First-principles data

| Crystal | Symmetry | Method | Result |
|---|---|---|---|
| Ba2AlSi3 | P3m1 | r2SCAN | enthalpy of formation -0.44 eV atom⁻¹ |
| beta-ThSi$_2$ | - | r²SCAN+rVV10 | net magnetization 0.00 μ_B/atom |